Task: estimate the revTPSS result for orthorhombic cerium tritelluride (Cmcm) (remark: in its own antiferromagnetic order).
Answer: magnetization M 0.00 μ_B/atom